Calculations on ZnCdSSe [R3m] (-1% biaxial strain in the (0001) plane) with PBEsol+U yield an energy relative to the unstrained cell of 1.526 meV/atom and a mean in-plane stress, positive in tension of -1.040 GPa.
With PET-MAD-S 1.6 (machine-learned potential), we obtain for Cs2TiGe3O9 [P63/m] (-0.75% biaxial strain in the (0001) plane) an energy relative to the unstrained cell of 0.662 meV/atom and a mean in-plane stress, positive in tension of -0.941 GPa.
With rigid-ion Morse (force field), we obtain for tetragonal strontium titanium oxide [I4/mcm] (-0.75% biaxial strain in the (001) plane) (remark: doubtful) an energy relative to the unstrained cell of 1.095 meV/atom and a mean in-plane stress, positive in tension of -1.976 GPa.
With PET-MAD-S 1.6 (machine-learned potential), we obtain for NiSrBaAsO6 [F-43m] (+1% uniaxial strain along [001]) an energy relative to the unstrained cell of 0.376 meV/atom and a uniaxial stress, positive in tension of 0.753 GPa.
Calculations on Mo6CoAg [Pm-3] (+1.6% biaxial strain in the (001) plane, other dimensions held) with SevenNet-l3i5 (machine-learned potential) yield an energy relative to the unstrained cell of 11.33 meV/atom and a mean in-plane stress, positive in tension of 7.075 GPa.
With MACE-MPA-0 (machine-learned potential), we obtain for MnCoSr2O5 [P4/mmm] (+2.4% uniaxial strain along [001]) an energy relative to the unstrained cell of 3.871 meV/atom and a uniaxial stress, positive in tension of 3.874 GPa.
Calculations on tetragonal strontium nickel molybdate (+1% uniaxial strain along [100]) with PET-OMat-S (machine-learned potential) yield an energy relative to the unstrained cell of 0.668 meV/atom and a uniaxial stress, positive in tension of 1.690 GPa.
Calculations on Zn3Hg2S4Se [Imm2] (+1.5% shear strain between [100] and [010]) with Stillinger-Weber (force field) yield an energy relative to the unstrained cell of 0.288 meV/atom and a shear stress of 0.275 GPa.
Calculations on NbHfPb2O6 [P4/mmm] (-0.75% biaxial strain in the (001) plane) with optB88-vdW (remark: doubtful) yield an energy relative to the unstrained cell of 1.629 meV/atom.
With SevenNet-l3i5 (machine-learned potential), we obtain for ZnHgSe2 [P3m1] (+2% uniaxial strain along [0001], other dimensions held) an energy relative to the unstrained cell of 2.951 meV/atom and a uniaxial stress, positive in tension of 1.712 GPa.
With DFT-PBE, we obtain for Sn2GeTe3 [P-3m1] (-1% biaxial strain in the (11-20) plane) (remark: doubtful) an energy relative to the unstrained cell of 1.872 meV/atom.
With EAM (force field), we obtain for TiWCo4 [F-43m] (-3% uniaxial strain along [110], other dimensions held) an energy relative to the unstrained cell of 11.84 meV/atom and a uniaxial stress, positive in tension of -10.14 GPa.
With Stillinger-Weber (force field), we obtain for Zn5S3SeTe [R3m] (-3.6% biaxial strain in the (0001) plane, other dimensions held) an energy relative to the unstrained cell of 49.94 meV/atom and a mean in-plane stress, positive in tension of -10.60 GPa.
Calculations on CoAsO3 [R3c] (+2% biaxial strain in the (0001) plane) with DFT-PBEsol yield an energy relative to the unstrained cell of 7.549 meV/atom, a mean in-plane stress, positive in tension of 5.760 GPa and a density of states within about 0.2 eV of the Fermi level of 0.266 states/eV per atom.
With DFT-PBE, we obtain for antifluorite disodium sulfide [Fm-3m] (+0.5% biaxial strain in the (001) plane) an energy relative to the unstrained cell of 0.022 meV/atom and a mean in-plane stress, positive in tension of 0.302 GPa.
With PBE+D3(BJ), we obtain for Mo4SSe7 [P3m1] (-1.2% biaxial strain in the (0001) plane) an energy relative to the unstrained cell of 4.274 meV/atom and a mean in-plane stress, positive in tension of -2.852 GPa.
Calculations on In2PAs [Pmm2] (+4.5% biaxial strain in the (001) plane, other dimensions held) with GFN1-xTB (tight binding) yield an energy relative to the unstrained cell of 39.26 meV/atom and a mean in-plane stress, positive in tension of 4.627 GPa.
Calculations on trigonal tellurium [P3121] (+1.5% biaxial strain in the (10-10) plane, other dimensions held) with DFT-PBEsol yield an energy relative to the unstrained cell of 4.247 meV/atom and a mean in-plane stress, positive in tension of 1.287 GPa.
With DFT (LDA), we obtain for Sn3Si7 [R3m] (-2.4% biaxial strain in the (0001) plane) an energy relative to the unstrained cell of 15.14 meV/atom and a mean in-plane stress, positive in tension of -4.372 GPa.
With PET-OMAD-S (machine-learned potential), we obtain for SnSiGe2 [R3m] (+3% biaxial strain in the (0001) plane, other dimensions held) an energy relative to the unstrained cell of 18.39 meV/atom and a mean in-plane stress, positive in tension of 3.749 GPa.
With rigid-ion Morse (force field), we obtain for Sn2SiGeO8 [Pmmm] (+0.5% biaxial strain in the (001) plane) an energy relative to the unstrained cell of 0.926 meV/atom and a mean in-plane stress, positive in tension of 2.823 GPa.
Calculations on Mo3WSe8 [P-6m2] (+4.5% shear strain between [0001] and [11-20]) with PBE+D3(BJ) yield an energy relative to the unstrained cell of 2.646 meV/atom and a shear stress of 0.894 GPa.
With PET-OMat-S+D3(BJ) (machine-learned potential), we obtain for Mo3WS8 [Imm2] (+2% biaxial strain in the (010) plane, other dimensions held) an energy relative to the unstrained cell of 11.64 meV/atom and a mean in-plane stress, positive in tension of 5.112 GPa.
With DFT-r2SCAN, we obtain for NbScSr2O6 [I4/m] (+1.5% uniaxial strain along [100]) an energy relative to the unstrained cell of 1.875 meV/atom and a uniaxial stress, positive in tension of 3.248 GPa.
Calculations on a sheet of MoW3S2Se6 (-1.5% biaxial strain in its plane) with GFN1-xTB (tight binding) yield an energy relative to the unstrained cell of 5.349 meV/atom and a mean in-plane stress, positive in tension of -1.894 N/m.
With PET-MAD-S 1.6 (machine-learned potential), we obtain for rhombohedral Bi [R-3m] (+1.5% shear strain between [1-100] and [0001]) (remark: doubtful: it relaxed to a cell whose proportions differ from the given one's by over 8%) an energy relative to the unstrained cell of 0.226 meV/atom and a shear stress of 0.138 GPa.
With MACE-MPA-0 (machine-learned potential), we obtain for Sn2AuAgNi4 [P4/mmm] (+1.5% biaxial strain in the (001) plane, other dimensions held) an energy relative to the unstrained cell of 5.643 meV/atom and a mean in-plane stress, positive in tension of 3.896 GPa.
Calculations on ZnCd3Se2Te2 [P3m1] (-4.5% uniaxial strain along [0001], other dimensions held) with SevenNet-0 (machine-learned potential) yield an energy relative to the unstrained cell of 13.41 meV/atom and a uniaxial stress, positive in tension of -3.089 GPa.
With PET-MAD-S 1.6+D3(BJ) (machine-learned potential), we obtain for demicheleite-(Cl) (bismuth sulfide chloride) (+3% uniaxial strain along [010], other dimensions held) an energy relative to the unstrained cell of 4.695 meV/atom and a uniaxial stress, positive in tension of 1.908 GPa.
With PBE+D3(BJ), we obtain for γ-indium monoselenide (+2.25% uniaxial strain along [11-20]) an energy relative to the unstrained cell of 2.327 meV/atom and a uniaxial stress, positive in tension of 1.115 GPa.
With SevenNet-l3i5 (machine-learned potential), we obtain for CdZnO2 [P3m1] (-2% uniaxial strain along [0001]) an energy relative to the unstrained cell of 1.876 meV/atom and a uniaxial stress, positive in tension of -1.962 GPa.
With DFT-r2SCAN, we obtain for Th2N2BrCl [P21/m] (-3% biaxial strain in the (001) plane) an energy relative to the unstrained cell of 16.39 meV/atom and a mean in-plane stress, positive in tension of -4.516 GPa.